Q: What does DFT-HSE06 give for Au_Ag (14-fold site) in LaAg8Cu4 (C2/m, monoclinic) (site fraction 1/16)?
A: The substitution energy is -0.39 eV.

Q: What does DFT-r2SCAN give for Si_Al in InAlAs2 (P3m1, trigonal) (site fraction 1/9) (remark: doubtful)?
A: The substitution energy is 2.10 eV.

Q: What does DFT-HSE06 give for S substituting for O (next to 2 Al and 1 Pt) in PtAlO4 (I41md) (1 in 16)?
A: The substitution energy is 2.62 eV.

Q: What does BEEF-vdW give for Au_Sb in Sb2Se2Te (R-3m, rhombohedral) (site fraction 1/26)?
A: The substitution energy is 1.22 eV.